First-principles data

Crystal	Functional	Remark	Result	lab value
LaScO3/LaAl0.25Lu0.75O3 on BaSnO3(001)	a dielectric-dependent hybrid with spin–orbit coupling	this method failed a lab check: barrier for electrons	conduction band discontinuity ΔE_c (positive if higher in the second layer) 0.657 eV	-
interface of Al0.5Ga0.5As0.8125P0.1875 with Al0.75Ga0.25As on a (001) GaAs substrate	HSE06 with spin–orbit coupling	-	conduction band discontinuity ΔE_c (positive if higher in the second layer) -0.0260 eV; valence band discontinuity ΔE_v (positive if higher in the first layer) 0.0754 eV; calculated bandgap of the first layer 1.91 eV; calculated bandgap of the second layer 1.96 eV	-
Si0.09375Ge0.90625/Si0.875Sn0.125 on Si0.25Ge0.75(001)	HSE06 with spin–orbit coupling	-	conduction band discontinuity ΔE_c (positive if higher in the second layer) -0.454 eV; valence band discontinuity ΔE_v (positive if higher in the first layer) 0.415 eV; calculated bandgap of the first layer 0.806 eV; calculated bandgap of the second layer 0.768 eV	-
interface of In0.375Al0.5Ga0.125As with In0.375Ga0.625As0.8125Sb0.1875 on a (001) InP substrate	HSE06 with spin–orbit coupling	-	conduction band discontinuity ΔE_c (positive if higher in the second layer) -0.437 eV; valence band discontinuity ΔE_v (positive if higher in the first layer) -0.433 eV; calculated bandgap of the first layer 1.38 eV; calculated bandgap of the second layer 0.505 eV	-
Zn0.375Cd0.625Se/Cd0.5625Mg0.4375S on Zn0.625Cd0.375Se(001)	HSE06 with spin–orbit coupling	-	conduction band discontinuity ΔE_c (positive if higher in the second layer) 0.384 eV; valence band discontinuity ΔE_v (positive if higher in the first layer) 0.960 eV; calculated bandgap of the first layer 1.60 eV; calculated bandgap of the second layer 2.95 eV	-
interface of β-Al0.5In0.25Ga1.25O3 with β-Al0.5Ga1.5O3 on a (−201) β-Al0.75Ga1.25O3 substrate	a dielectric-dependent hybrid with spin–orbit coupling	-	conduction band discontinuity ΔE_c (positive if higher in the second layer) 0.100 eV; calculated bandgap of the first layer 5.25 eV; calculated bandgap of the second layer 5.61 eV	-
interface of β-Al0.25In0.5Ga1.25O3 with β-Al0.5In0.25Ga1.25O3 on a (010) β-Al0.5In0.25Ga1.25O3 substrate	a dielectric-dependent hybrid with spin–orbit coupling	-	conduction band discontinuity ΔE_c (positive if higher in the second layer) 0.507 eV; calculated bandgap of the first layer 4.58 eV; calculated bandgap of the second layer 5.13 eV	-
interface of Si0.78125Ge0.1875Sn0.03125 with Si0.90625Sn0.09375 on a (001) Si substrate	HSE06 with spin–orbit coupling	-	conduction band discontinuity ΔE_c (positive if higher in the second layer) -0.0754 eV; valence band discontinuity ΔE_v (positive if higher in the first layer) -0.0748 eV; calculated bandgap of the first layer 0.843 eV; calculated bandgap of the second layer 0.693 eV	-
Ge/Si0.875Sn0.125 on Si0.375Ge0.625(001)	HSE06 with spin–orbit coupling	-	conduction band discontinuity ΔE_c (positive if higher in the second layer) -0.419 eV; valence band discontinuity ΔE_v (positive if higher in the first layer) 0.554 eV; calculated bandgap of the first layer 0.695 eV; calculated bandgap of the second layer 0.830 eV	-
interface of GaAs with In0.9375Ga0.0625P on a (001) In0.875Ga0.125P substrate	HSE06 with spin–orbit coupling	-	conduction band discontinuity ΔE_c (positive if higher in the second layer) 0.0497 eV; valence band discontinuity ΔE_v (positive if higher in the first layer) 0.530 eV; calculated bandgap of the first layer 0.839 eV; calculated bandgap of the second layer 1.42 eV	-
interface of GaAs with In0.3125Al0.125Ga0.5625As0.0625P0.9375 on a (001) GaAs substrate	HSE06 with spin–orbit coupling	-	conduction band discontinuity ΔE_c (positive if higher in the second layer) 0.287 eV; valence band discontinuity ΔE_v (positive if higher in the first layer) 0.435 eV; calculated bandgap of the first layer 1.30 eV; calculated bandgap of the second layer 2.03 eV	-
Si/Si0.71875Ge0.28125 on Si0.71875Ge0.28125(110)	HSE06 with spin–orbit coupling	-	conduction band discontinuity ΔE_c (positive if higher in the second layer) 0.156 eV; valence band discontinuity ΔE_v (positive if higher in the first layer) -0.168 eV; calculated bandgap of the first layer 1.04 eV; calculated bandgap of the second layer 1.03 eV	-
interface of In0.5625Ga0.4375As with In0.75Al0.125Ga0.125As0.875P0.125 on a (001) In0.625Al0.375As substrate	HSE06 with spin–orbit coupling	-	conduction band discontinuity ΔE_c (positive if higher in the second layer) 0.115 eV; valence band discontinuity ΔE_v (positive if higher in the first layer) 0.107 eV; calculated bandgap of the first layer 0.540 eV; calculated bandgap of the second layer 0.762 eV	-
interface of β-Al1.25Ga0.75O3 with β-AlGaO3 on a (010) β-Ga2O3 substrate	a dielectric-dependent hybrid with spin–orbit coupling	-	conduction band discontinuity ΔE_c (positive if higher in the second layer) -0.187 eV; calculated bandgap of the first layer 6.37 eV; calculated bandgap of the second layer 6.12 eV	-
In0.6875Al0.125Ga0.1875As0.875Sb0.125/In0.9375Al0.0625As on In0.9375Al0.0625As(001)	HSE06 with spin–orbit coupling	-	conduction band discontinuity ΔE_c (positive if higher in the second layer) -0.100 eV; valence band discontinuity ΔE_v (positive if higher in the first layer) 0.129 eV; calculated bandgap of the first layer 0.404 eV; calculated bandgap of the second layer 0.433 eV	-
interface of InAs with GaSb on a (110) AlSb substrate	HSE06 with spin–orbit coupling	-	conduction band discontinuity ΔE_c (positive if higher in the second layer) 0.880 eV; valence band discontinuity ΔE_v (positive if higher in the first layer) -0.575 eV; calculated bandgap of the first layer 0.135 eV; calculated bandgap of the second layer 0.441 eV	the interface of GaSb with InAs: valence band offset = 0.51 eV (in size, (100) face, InAs grown on GaSb at about 500 C, optical); the interface of InAs with GaSb: conduction band offset = 0.88 eV (GaSb's edge is the higher, 300 K)
interface of AlAs with Al0.25Ga0.75As0.5625Sb0.4375 on a (001) GaAs substrate	HSE06 with spin–orbit coupling	-	conduction band discontinuity ΔE_c (positive if higher in the second layer) 0.242 eV; valence band discontinuity ΔE_v (positive if higher in the first layer) -1.09 eV; calculated bandgap of the first layer 1.97 eV; calculated bandgap of the second layer 1.13 eV	-
interface of CdSe with Zn0.5625Cd0.25Mg0.1875Se0.8125Te0.1875 on a (001) Zn0.125Cd0.875Se substrate	HSE06 with spin–orbit coupling	-	conduction band discontinuity ΔE_c (positive if higher in the second layer) 0.626 eV; valence band discontinuity ΔE_v (positive if higher in the first layer) -0.191 eV; calculated bandgap of the first layer 1.37 eV; calculated bandgap of the second layer 1.81 eV	-
interface of AlAs0.9375Sb0.0625 with GaAs0.875Sb0.125 on a (001) GaAs substrate	HSE06 with spin–orbit coupling	-	conduction band discontinuity ΔE_c (positive if higher in the second layer) -0.0873 eV; valence band discontinuity ΔE_v (positive if higher in the first layer) -0.634 eV; calculated bandgap of the first layer 1.78 eV; calculated bandgap of the second layer 1.06 eV	-
interface of In0.125Al0.1875Ga0.6875As with GaAs on a (001) In0.4375Ga0.5625As substrate	HSE06 with spin–orbit coupling	-	conduction band discontinuity ΔE_c (positive if higher in the second layer) -0.0745 eV; valence band discontinuity ΔE_v (positive if higher in the first layer) -0.140 eV; calculated bandgap of the first layer 1.02 eV; calculated bandgap of the second layer 0.806 eV	-
interface of In0.8125Ga0.1875As0.0625P0.9375 with In0.5Al0.1875Ga0.3125As0.5P0.5 on a (001) InP substrate	HSE06 with spin–orbit coupling	-	conduction band discontinuity ΔE_c (positive if higher in the second layer) 0.0960 eV; valence band discontinuity ΔE_v (positive if higher in the first layer) -0.117 eV; calculated bandgap of the first layer 1.32 eV; calculated bandgap of the second layer 1.30 eV	-
interface of Na0.5Ag0.5NbO3 with NaTa0.75Nb0.25O3 on a (001) SrTiO3 substrate	a dielectric-dependent hybrid with spin–orbit coupling	this method failed a lab check: barrier for electrons	conduction band discontinuity ΔE_c (positive if higher in the second layer) 0.590 eV	-
interface of GaAs0.875Sb0.125 with GaAs on a (001) GaAs substrate	HSE06 with spin–orbit coupling	-	conduction band discontinuity ΔE_c (positive if higher in the second layer) 0.0321 eV; valence band discontinuity ΔE_v (positive if higher in the first layer) 0.215 eV; calculated bandgap of the first layer 1.06 eV; calculated bandgap of the second layer 1.30 eV	-
interface of In0.0625Al0.9375As with Zn0.9375Mg0.0625Se on a (110) GaAs substrate	HSE06 with spin–orbit coupling	this method failed a lab check: barrier for electrons	conduction band discontinuity ΔE_c (positive if higher in the second layer) -0.180 eV	-
interface of In0.3125Ga0.6875Sb with In0.1875Al0.8125Sb on a (001) In0.25Al0.75Sb substrate	HSE06 with spin–orbit coupling	-	conduction band discontinuity ΔE_c (positive if higher in the second layer) 0.808 eV; valence band discontinuity ΔE_v (positive if higher in the first layer) 0.380 eV; calculated bandgap of the first layer 0.255 eV; calculated bandgap of the second layer 1.44 eV	-
InAs/GaP0.0625Sb0.9375 on InAs(001)	HSE06 with spin–orbit coupling	-	conduction band discontinuity ΔE_c (positive if higher in the second layer) 0.829 eV; valence band discontinuity ΔE_v (positive if higher in the first layer) -0.550 eV; calculated bandgap of the first layer 0.300 eV; calculated bandgap of the second layer 0.579 eV	-
interface of GaSb with InAs0.9375Sb0.0625 on a (110) Al0.3125Ga0.6875Sb substrate	HSE06 with spin–orbit coupling	-	conduction band discontinuity ΔE_c (positive if higher in the second layer) -0.892 eV; valence band discontinuity ΔE_v (positive if higher in the first layer) 0.528 eV; calculated bandgap of the first layer 0.549 eV; calculated bandgap of the second layer 0.185 eV	-
GaP/In0.1875Al0.1875Ga0.625P on GaP(001)	HSE06 with spin–orbit coupling	-	conduction band discontinuity ΔE_c (positive if higher in the second layer) -0.165 eV; valence band discontinuity ΔE_v (positive if higher in the first layer) 0.0151 eV; calculated bandgap of the first layer 2.22 eV; calculated bandgap of the second layer 2.07 eV	-
interface of In0.5Al0.4375Ga0.0625As0.875P0.125 with InP on a (001) InP substrate	HSE06 with spin–orbit coupling	-	conduction band discontinuity ΔE_c (positive if higher in the second layer) -0.182 eV; valence band discontinuity ΔE_v (positive if higher in the first layer) 0.181 eV; calculated bandgap of the first layer 1.39 eV; calculated bandgap of the second layer 1.38 eV	-
interface of Al0.125Ga0.875Sb with InAs on a (001) InAs substrate	HSE06 with spin–orbit coupling	-	conduction band discontinuity ΔE_c (positive if higher in the second layer) -0.991 eV; valence band discontinuity ΔE_v (positive if higher in the first layer) 0.558 eV; calculated bandgap of the first layer 0.733 eV; calculated bandgap of the second layer 0.300 eV	-
interface of Si0.40625Ge0.59375 with Si0.75Ge0.25 on a (001) Si substrate	HSE06 with spin–orbit coupling	-	conduction band discontinuity ΔE_c (positive if higher in the second layer) -0.134 eV; valence band discontinuity ΔE_v (positive if higher in the first layer) 0.356 eV; calculated bandgap of the first layer 0.713 eV; calculated bandgap of the second layer 0.935 eV	-
interface of SrHfO3 with YScO3 on a (001) KTaO3 substrate	a dielectric-dependent hybrid with spin–orbit coupling	this method failed a lab check: barrier for electrons	conduction band discontinuity ΔE_c (positive if higher in the second layer) 0.792 eV	-